Calculated properties

According to HSE06, Pd on Al's site in wurtzite AlN (P63mc) (charge -2, spin 1/2, about Cs symmetry, nucleus: Al with 4 N at 1.81 to 1.91 Å, 3.2 Å from the atom with the most spin) has a quadrupole coupling eQVzz/h of ²⁷Al of -6.47 MHz, a field-gradient asymmetry η of 0.02, a net spin on the atom (in its Voronoi cell) of 0.002 electrons and a net d spin on the atom (in its PAW sphere) of 0.001 electrons.
At the r2SCAN on HSE06 geometries level, a nearest-neighbor H$_\text{i}$–Ca$_\text{Al}$ pair in corundum (aluminium oxide) (charge +1, spin 1/2, about C1 symmetry, nucleus: Al with 6 O at 1.79 to 2.03 Å, 2.01 Å from the atom with the most spin) shows a quadrupole coupling eQVzz/h of ²⁷Al of 4.88 MHz and a net spin on the atom (in its Voronoi cell) of -0.006 electrons.